First-principles data

LAK on r2SCAN geometries run on amorphous Ga-Zn mixed oxide with a molar Ga-to-Zn ratio of 1:1, Ga atom (with a share of the trapped electrons; neighbours O at 1.87, 1.94 and 2.11 Å; nearest metal Zn at 2.39 Å; 1.45 Å from the defect) at an O vacancy (charge 0; the missing O was bonded to 1 Ga and 2 Zn; nearest metals Ga at 1.4 Å, Zn at 1.6 Å, Zn at 2.2 Å, Ga at 3.1 Å and Ga at 3.5 Å) (remark: such values missed their lab check; a learned potential made the glass) finished: nuclear quadrupole coupling constant C_Q of ⁷¹Ga = -39.0 MHz, EFG asymmetry parameter η = 0.83
HSE06 run on β-Si₃N₄, Ge substitutional on N, most stable geometry for each charge state (remark: its two charges lie on unlike sites or axes; not checked against measurements) finished: ε(+3/+1) − E_VBM at ΔV/V = -1.5% (hydrostatic) = 0.752 eV, ε(+3/+1) − E_VBM at ΔV/V = +1.5% (hydrostatic) = 0.440 eV, (+3/+1) charge transition level above the VBM at -2% biaxial strain in the (001) plane = 1.005 eV, (+3/+1) charge transition level above the VBM at +2% biaxial strain in the (001) plane = 0.199 eV, defect level E(+3/+1) − E_v in the most stable orientation, uniaxially stressed along [100] to -1% strain = 0.676 eV, defect level E(+3/+1) − E_v in the most stable orientation, uniaxially stressed along [100] to +1% strain = 0.555 eV